Pb$_3$Ag$_2$Zn$_2$P$_4$ in No. 164 was studied in OFR2 (remark: doubtful: it includes the strain energy of another functional's geometry), where its formation enthalpy equals -0.02 eV/atom. Ca$_2$SiO$_4$ in No. 11 was studied in TM (remark: doubtful: it includes the strain energy of another functional's geometry), where its formation enthalpy equals -3.10 eV/atom. As measured, Ca2SiO4 (orthorhombic) has a formation enthalpy of -2318 kJ/mol, or -3.432 eV/atom. Within DFT-LDA, TiWInC in No. 186 is found to have a formation enthalpy of -0.44 eV/atom. VNi in No. 129 was studied in RPA@PBEsol (remark: doubtful: it includes the strain energy of another functional's geometry), where its formation enthalpy equals -0.18 eV/atom. Within HSE06 hybrid DFT, Li$_3$PSSe$_3$ in No. 8 is found to have a formation enthalpy of -0.91 eV/atom. AuSbS$_2$ in No. 62 was studied in LAK (remark: doubtful: it includes the strain energy of another functional's geometry), where its formation enthalpy equals -0.10 eV/atom. YGa$_3$ in No. 139 was studied in MACE-MPA-0 (machine-learned potential), where its formation enthalpy equals -0.49 eV/atom. Within OFR2, orthorhombic HfMoSi₄W₂ in Pmmm (remark: doubtful: it includes the strain energy of another functional's geometry) is found to have a formation enthalpy of 0.02 eV/atom. MgTiIrGa in No. 216 was studied in PET-OMAD-S (machine-learned potential), where its formation enthalpy equals -0.53 eV/atom. Ir$_2$Ga$_5$ in No. 15 was studied in OFR2 (remark: doubtful: it includes the strain energy of another functional's geometry), where its formation enthalpy equals -0.41 eV/atom. Within MACE-MPA-0+D3(BJ) (machine-learned potential), BeMg3SeTe3 in Amm2 is found to have a formation enthalpy of -0.77 eV/atom. Within SevenNet-0 (machine-learned potential), Hf$_3$NbO$_8$ in No. 65 is found to have a formation enthalpy of -3.19 eV/atom. Hg$_2$Ga$_2$S$_3$Se in No. 160 was studied in r2SCAN+D3(BJ), where its formation enthalpy equals -0.30 eV/atom. In$_2$Al$_5$P$_4$As$_3$ in No. 160 was studied in TPSS (remark: doubtful: it includes the strain energy of another functional's geometry), where its formation enthalpy equals -0.43 eV/atom. Within PET-OMat-S (machine-learned potential), Gd4Fe3ReSi4 in I-42m is found to have a formation enthalpy of -0.56 eV/atom. Mg2VSb3 in Cmcm was studied in SCAN (remark: doubtful: it includes the strain energy of another functional's geometry), where its formation enthalpy equals 0.05 eV/atom. AgGa$_3$AsPSe$_2$ in No. 3 (P2 order) was studied in r2SCAN meta-GGA, where its formation enthalpy equals -0.50 eV/atom. NbAg$_2$ in No. 71 was studied in MS-PBEl, where its formation enthalpy equals 0.24 eV/atom. Within DFT-LDA, Y2ZnAl in P4/mmm is found to have a formation enthalpy of -0.42 eV/atom. Within r2SCAN meta-GGA, Sc$_2$SbTe in No. 59 is found to have a formation enthalpy of -1.29 eV/atom. Within r2SCAN+rVV10, RbTaF$_6$ in No. 166 (remark: doubtful: it includes the strain energy of another functional's geometry) is found to have a formation enthalpy of -3.47 eV/atom. FeCoMn$_4$ in No. 11 was studied in DFT (PBEsol) (remark: doubtful), where its formation enthalpy equals -0.01 eV/atom. Within DFT (PBEsol), TiTa$_5$NiPt in No. 25 is found to have a formation enthalpy of -0.31 eV/atom. Within PET-OMAD-S (machine-learned potential), RbBrCl2 in R-3m is found to have a formation enthalpy of -1.13 eV/atom. Measurements on RbBrCl2 (phase not stated) find a formation enthalpy of -116.2 kcal/mol (298 K).